Computed values

[hybrid DFT (HSE06)] Tl2CuAgS2 (space group P-4m2) (remark: doubtful: it includes the strain energy of another functional's geometry): formation energy referenced to the P4/nmm phases of TlCuS and TlAgS = 38.19 meV per atom